Simulation summary

[r2SCAN] Si (space group Fd-3m), interstitial Cl at the 90° Shockley partial, Burgers vector 1/6⟨112⟩, line along ⟨110⟩, glide plane (111), core structure: glide set, with the double-period reconstruction, one defect per 15.4 Å of line: d_min(Cl–X) in bulk, X = any neighboring atom, charge state +1 = 2.14 Å, Lowdin charge of Cl, bulk defect in charge state +1 = 0.00 e